Simulation summary

diamond cubic silicon, Cr_Si center, charge -1, spin 3/2, about C3v symmetry, nucleus: Si with 4 Si at 2.33 to 2.36 Å, 4.01 Å from the atom with the most spin, mean of 3 alike
functional: PBEsol on HSE06 geometries
remark: the isotropic part lacks core polarization
isotropic hyperfine constant a(²⁹Si): -9.02 MHz
anisotropic ²⁹Si hyperfine constant b (A∥ = a + 2b): -0.45 MHz